Calculated properties

Formula, Space group, System, Theory, Remark, ⁶⁹Ga isotropic hyperfine coupling [MHz], Axial hyperfine coupling constant b of ⁶⁹Ga (with A∥ = a + 2b) [MHz]
α-gallium nitride, -, "pair made of a manganese-on-gallium substitution and an indium-on-gallium substitution, charge 0, spin 2, about Cs symmetry, nucleus: Ga with 4 N at 1.92 to 1.96 Å, 3.22 Å from the atom with the most spin, mean of 2 alike", r2SCAN on HSE06 geometries, the isotropic part lacks core polarization; in a test radical the isotropic part was over 25% off the all-electron value, 17.7, 1.07
zinc-blende gallium arsenide, -, "pair made of a silicon-on-gallium substitution and a nitrogen-on-arsenic substitution, charge 0, spin 1/2, about Cs symmetry, nucleus: Ga with 4 As at 2.45 to 2.48 Å, 6.7 Å from the atom with the most spin, mean of 2 alike", HSE06, "this charge is never the stable one; probably depends on the cell's size; rough, as it's sensitive to the k-mesh; the isotropic part lacks core polarization", 104, 1.80
beta-Ga2O3, C2/m, "Be on Ga's site, charge +1, spin 1, on the Ga site with 4 O at a mean 1.84 Å, about C1 symmetry, nucleus: Ga with 4 O at 1.81 to 1.93 Å, 3.37 Å from the atom with the most spin", HSE06, "a lower, rearranged state exists; the isotropic part lacks core polarization", -33.2, -0.55
zinc-blende gallium phosphide, "F-43m, cubic", "manganese-on-gallium substitution, charge 0, spin 2, about C3v symmetry, nucleus: Ga with 4 P at 2.36 to 2.37 Å, 3.82 Å from the atom with the most spin, mean of 3 alike", DD-PBE0 on HSE06 geometries, the isotropic part lacks core polarization, 14.6, -0.14